First-principles data

| Crystal | Space group | Functional | Remark | net magnetization [μB per atom] |
|---|---|---|---|---|
| tetragonal YRh₂Ge₂ | I4/mmm, No. 139 | PBEsol | - | 0.0 |
| orthorhombic HoB | Cmcm, No. 63 | r2SCAN+rVV10 | 4f moments left out | 0.0 |
| tetragonal Nd₂Ti₂O₅Se₂ | I4/mmm, No. 139 | r²SCAN | 4f moments left out | 0.0 |
| tetragonal Nb₈Rh | I4/mmm, No. 139 | r²SCAN | - | 0.0 |
| Ag16Cu8P8TeS31 | P1 | r2SCANh | - | 0.0 |
| Cu9Ag | C2/m | r²SCAN | - | 0.0 |
| orthorhombic AgAlTeSe | I2₁2₁2₁, No. 24 | r2SCAN+rVV10 | - | 0.0 |
| tetragonal Fe₄Ga | I4/m, No. 87 | r²SCAN | - | 2.1 |